Q: What does CCSD(T)//ωB97X-D3(BJ) give for gaseous Rh(CO)(CNMe) (name: carbonyl(methyl isocyanide)rhodium) (remark: not checked against measurements)?
A: The vertical IP is 6.93 eV, the vertical electron affinity is 0.84 eV and the anion VDE is 2.42 eV.

Task: estimate the harmonic transition-state theory on r2SCAN+rVV10//rev-vdW-DF2 result for the reaction Rh(EtCp)(CO)2* + H* → Rh(CO)2* + EtCpH* on Rh(111) (EtCpH: 1-ethylcyclopentadiene) (remark: the same calculation in rev-vdW-DF2 missed its lab check on barriers; the path may rise further; only an estimate, as no saddle converged; the slab's lower magnetic state isn't used).
Answer: log10 of the forward rate constant in s⁻¹ at 200 °C, per site at unit coverages 1.1, log10 of the forward rate constant in s⁻¹ at 300 °C, per site at unit coverages 3.3, log10 of the forward rate constant in s⁻¹ at 400 °C, per site at unit coverages 4.7 and common logarithm of the rate constant of the back reaction in s⁻¹ per site, at 300 °C and unit coverages 2.4

Task: estimate the LAK on r2SCAN geometries result for an O atom (bonded to 2 In and 2 Zn; 3.52 Å from the defect) at interstitial H (charge -1; as a hydroxyl; nearest metals Zn at 2.5 Å, Ga at 2.6 Å, Zn at 2.6 Å, Ga at 2.8 Å and In at 2.8 Å) in melt-quenched amorphous InGaZnO$_{4}$ (quench rate 270 K/ps) (remark: such values missed their lab check; a learned potential made the glass; it may ionize in a larger cell; metals trap two of the electrons, and in HSE06 such forms are almost never as stable as charge +1).
Answer: ¹⁷O QCC (C_Q) 2.00 MHz

Q: What does RPBE give for manganese cluster containing 5 atoms, supported on ruthenium(0001) (unreacted on the surface) (remark: the same calculation in r2SCAN+rVV10 missed its lab check)?
A: The energy of the heaped or upright form less the flat-lying form is 1.27 eV.

Q: What does PBEsol on HSE06 geometries give for an O vacancy (charge 0; 5.8 Å into the amorphous Al2O3 from the interface; nearest its centre are Al at 1.4 Å, Al at 1.7 Å and O at 2.6 Å) in a stack of Al$_{2}$O$_{3}$/In$_{0.5}$Ga$_{0.5}$As(001) stack (cation-terminated substrate) (remark: atoms' shifts narrowly missed their lab check; one small model of the interface; the alloy is an ordered stand-in)?
A: The defect-induced O 1s core-level binding-energy shift without final-state effects, for an individual atom 3.2 Å from the defect centre is -0.07 eV, the defect-induced O 1s core-level binding-energy shift without final-state effects, for an individual atom 3.3 Å from the defect centre is 0.46 eV, the defect-induced Al 2p core-level binding-energy shift without final-state effects, for an individual atom 3.7 Å from the defect centre is 0.15 eV, the defect-induced Al 2p core-level binding-energy shift without final-state effects, for an individual atom 3.8 Å from the defect centre is 0.15 eV and the defect-induced Al 2p core-level binding-energy shift without final-state effects, for an individual atom 4.0 Å from the defect centre is -0.02 eV.

Q: What does PBEsol give for Ga$_{2}$Se$_{3}$ (monolayer, structure type α-In$_{2}$Se$_{3}$) (biaxially strained by +4%, initialized in a polar state and then relaxed, six-coordinate metal layer above the four-coordinate one) (remark: not checked against measurements)?
A: The vacuum-aligned VBM (upper-side vacuum) is -6.288 eV and the vacuum-aligned CBM (top-side vacuum reference) is -5.542 eV.

Q: What does transition-state theory on RPBE with PBEsol's prefactor give for a single Ru adatom on one layer of pseudomorphic Ni on Cu(100) (remark: not checked against measurements; the adatom is metastable, as it's lower once it enters or rearranges the surface; the added element's arrangement is assumed; the prefactor is assumed, and may be tenfold off)?
A: The rate constant k$_{ex}$(25 °C) per path for exchange with a surface atom is 130000 s⁻¹, the rate constant k$_{ex}$(100 °C) per path for exchange with a surface atom is 4e+06 s⁻¹, the rate constant k$_{ex}$(250 °C) per path for exchange with a surface atom is 2e+08 s⁻¹ and the rate constant k$_{ex}$(400 °C) per path for exchange with a surface atom is 1.8e+09 s⁻¹.

Q: What does HSE06 at r2SCAN's lattice give for the C-vacancy pair (C$_{Al}$–Vac$_{Al}$) in α-aluminum oxide (defect charge -2, C3 point symmetry)?
A: The interatomic distance d_C–O from the defect C, averaged over 3 adjacent O atoms is 1.283 angstrom.

Task: estimate the ωB97M-V//r2SCAN+rVV10 result for the reaction O-H* + HfCl4 → O-HfCl3* + HCl (first ligand exchange) on OH-covered bixbyite Y$_{2}$O$_{3}$(111), bridging OH site density 3.1 per nm² (1.94 nm² supercell) (remark: not checked against measurements; other bonds change too).
Answer: reaction energy from separated reactants to separated products -1.78 eV, reaction energy ΔE, separated reactants → adsorbed products (before desorption) -2.20 eV and desorption energy of the gaseous product 0.42 eV

Task: estimate the HSE06-D3(BJ)//r2SCAN+rVV10 result for the etch step (*Si)2SiCl2 + Cl(g) → (*Si)SiCl3 + *Si• (Cl• breaking the Si-Si back bond; once the site has reacted with 1 Cl2) on Si(111), with one Cl on each top Si atom (1.15 nm² cell) (remark: not checked against measurements; an adsorbed atom starts beneath the surface; includes the strain of a crowded layer; without the halogen atom's spin-orbit coupling).
Answer: binding energy of the reactant on the surface before reaction (negative if bound) -0.21 eV

Q: What does r²SCAN give for a Ga atom (neighbours O at 1.84, 1.85, 1.88 and 1.94 Å; nearest metal Ga at 2.69 Å; 4.61 Å from the defect) at an O vacancy (charge +1; the missing O was bonded to 3 Ga; nearest metals Ga at 2.0 Å, Ga at 2.4 Å, Ga at 2.5 Å, Ga at 3.1 Å and Zn at 3.5 Å) in amorphous Ga-Zn mixed oxide with a molar Ga-to-Zn ratio of 5:1 (remark: not checked against measurements; a learned potential made the glass; this method's Ga and In couplings were 30 to 70% too small in two measured radicals; the isotropic part lacks core polarization; this form is never the stable one in HSE06)?
A: The isotropic ⁶⁹Ga hyperfine interaction A$_{iso}$ is 85.6 MHz, the smallest-magnitude principal value of the ⁶⁹Ga hyperfine tensor is 83.2 MHz, the ⁶⁹Ga HFC tensor principal value of intermediate magnitude is 83.9 MHz and the largest-magnitude principal component of the gallium-69 hyperfine interaction is 89.8 MHz.

Q: What does ωB97M-V//ωB97X-D3(BJ) give for the gas-phase dissociative electron attachment e⁻ + PH(OMe) → P(OMe)⁻ + H (remark: not checked against measurements)?
A: The reaction threshold energy from thermochemistry at 0 K is 2.46 eV.

Task: estimate the r2SCAN+rVV10 result for wurtzite ZnO doped with 66.7% Mg on the cation sites (stress-free, Mg$_{32}$Zn$_{16}$O$_{48}$ SQS supercell, one configuration).
Answer: average Bader charge of Mg 1.73 e, average Bader charge of Zn 1.26 e and average Bader charge of O -1.58 e

Task: estimate the r²SCAN result for Hf$_{0.5}$Zr$_{0.5}$O$_{2}$ + 6.25 at.% Ga (cation basis), orthorhombic Pbca, antipolar, with 1.56% of O sites empty to balance the dopant charge (lattice-matched to the polar phase's (111) plane under +2% biaxial strain, own minimum-energy orientation, cation disorder from a single Hf$_{15}$Zr$_{15}$Ga$_{2}$O$_{63}$ SQS) (remark: not checked against measurements).
Answer: computed E$_{gap}$ (counting any defect levels) 4.3 eV

Q: What does LC-ωPBE-D3(BJ)/SMD//B3LYP-D4 give for Nb–O bond cleavage in NbO(OH)2-ONbO(OH)2 (a cluster model of Nb2O5) by HF2⁻ in aqueous solution (explicit solvation by 3 further H2O, 1 mol dm⁻³ etchant, mechanism in which the metal first coordinates the new ligand) (remark: this method missed its lab check; includes the metal's uptake of water; the metal may hold too few waters; forms with a further bridge, which can be much lower, were left out)?
A: The free energy of the Nb–O bond-breaking transition state TS4 relative to the isolated reactants at 25 °C is -39.4 kJ/mol and the G$_{rel}$ of the product complex (25 °C, reference: infinitely separated reactants) is -41.9 kJ/mol.

Task: estimate the HSE06 result for interstitial Co in wurtzite GaN (P63mc) (charge +2, spin 3/2, about C3v symmetry, nucleus: N with 4 Ga at 2.00 to 2.09 Å and 1 Co at 2.04 Å, 2.04 Å from the atom with the most spin, mean of 3 alike).
Answer: smallest-magnitude principal value of the ¹⁴N hyperfine tensor 5.05 MHz, ¹⁴N A-tensor eigenvalue of intermediate magnitude 5.97 MHz, principal ¹⁴N hyperfine coupling constant of largest magnitude 8.31 MHz and core spin-polarisation contribution to the ¹⁴N Fermi contact term -1.22 MHz

Task: estimate the r2SCAN+rVV10 result for a restructured amorphous SiO$_{2}$ surface bearing OH groups following uptake of 5.5 HF per nm² (1.45 nm² supercell) (remark: a rebuilt layer, which a real surface needn't reach; one patch of a glass that a learned potential made).
Answer: Q$_{Bader}$ (mean, before modification) of surface O that ends up bonded to 1 added H -1.58 e, ⟨q$_{Bader}$⟩ after modification, surface O coordinated by 1 added H -1.38 e, initial mean bond distance to back-bonded Si neighbours, intact bonds, for surface O that takes up 1 added H 1.624 angstrom and d$_{bb}$(O–Si), mean over intact back bonds, after modification, surface O bonded to 1 added H 1.617 angstrom

Q: What does r2SCAN+rVV10 give for the reaction N-AlMeCl* + H → N-AlCl(CH2)* + H2 (hydrogen abstraction by a radical; following N-H* + AlMe2Cl → N-AlMeCl* + CH4; the grafted Al is bonded to one N and one NH2 of the surface) on AlN(10$\bar{1}$0) passivated with one NH$_{2}$ group per top-layer Al and one H atom per top-layer N (cell area 0.93 nm²)?
A: The ΔE$_{ZPE}$ for the forward barrier from the adsorbed state is -0.12 eV, the zero-point vibrational energy (ZPVE) correction to the transition state energy with respect to the isolated reactants is -0.05 eV and the ZPE contribution to ΔE$_{rxn}$ (separated products relative to separated reactants) is -0.09 eV.

Q: What does PBE0-D3(BJ)/SMD//B3LYP-D4 give for the Si(GeH$_{3}$)(OH)$_{2}$-H + H$_{2}$O$_{2}$ reaction (aqueous Si-H oxidation, cluster model of SiGe) (pathway other than the lowest located, oxidation via two or more elementary steps, 3 additional waters treated explicitly, 1 molar etchant) (remark: this method missed its lab check)?
A: The Δ‡G at 25 °C (greatest increase from the reactants or any preceding local minimum) is 102.7 kJ/mol.

Q: What does r2SCAN on r2SCAN+rVV10 geometries give for reacted acetic acid (split into C2H3O (on Ir and O) and OH (on Ir)) on Ir(111), with a quarter layer of O in fcc hollows (2×2) (coverage 0.98 per nm²) (remark: other products may be lower)?
A: The work function of the adsorbate-covered surface is 5.08 eV.

Q: What does r²SCAN give for a Ga atom (bonded to 4 O; 3.56 Å from the defect) at interstitial H (charge +1; as a hydroxyl; nearest metals Ga at 2.5 Å, Ga at 2.5 Å, Ga at 2.7 Å, Ga at 3.3 Å and Ga at 3.5 Å) in amorphous In-Ga mixed oxide with a molar In-to-Ga ratio of 1:2 (remark: not checked against measurements; a learned potential made the glass; without the cell's charged background, about 0.2 eV higher per unit of positive charge; with the core hole its sign may differ)?
A: The Ga 1s binding energy shift without final-state effects, relative to the Ga average in the defect-free film is -0.22 eV and the initial-state contribution to the Ga 1s binding energy shift, referenced to the same atom with no defect present is 0.21 eV.

Task: estimate the LAK result for alpha-ZrPt (crystal structure from r2SCAN, cell edges a, c, b in order of increasing length) (remark: the lattice has imaginary phonons at 295 K in one or more functionals).
Answer: (ρ₀λ)_a, constant mean free path 12.9 ×10⁻¹⁶ Ω m², product of bulk resistivity and electron mean free path for current along b, with constant mean free path 23.3 ×10⁻¹⁶ Ω m², ρ₀λ product along c (constant mean free path approximation) 22.6 ×10⁻¹⁶ Ω m² and constant-mean-free-path ρλ (harmonic mean over the three principal axes) 18.2 ×10⁻¹⁶ Ω m²

Q: What does r2SCAN+rVV10 give for the reaction Ge2H6(g) → GeH3* + GeH3* (dissociative adsorption; GeH3 goes to the Ge atom and GeH3 to the Si atom) at the two atoms of one dimer (bare Ge and bare Si) on otherwise H-terminated Ge(001)-(2×1) (2.56 nm² supercell)?
A: The zero-point correction to E$_{a}$ from the adsorbed state is -0.05 eV, the difference in zero-point energy between the transition state and the separated reactants is -0.03 eV and the zero-point energy correction to the adsorption energy before reaction is 0.01 eV.

Q: What does PBEsol on HSE06 geometries give for the O-vacancy pair (O$_{N}$–Vac$_{N}$) in β-silicon nitride (charge +1, spin 1/2, on the N site with 3 Si at a mean 1.73 Å and the N site with 3 Si at a mean 1.74 Å, about Cs symmetry, nucleus: N with 3 Si at 1.71 to 1.73 Å, 2.79 Å from the atom with the most spin) (remark: this charge is never the stable one)?
A: The isotropic part of the nitrogen-14 hyperfine tensor is 23.7 MHz, the ¹⁴N dipolar HFCC A$_{dip}$ (A∥ = A$_{iso}$ + 2A_dip) is 6.41 MHz, the C$_{Q}$(¹⁴N) is -1.54 MHz and the integrated spin magnetization in the atom's Voronoi volume is 0.124 electrons.